Computed values

DFT-PBEsol predicts that NbMnNiGa [F-43m] has a computed bandgap of 0.00 eV.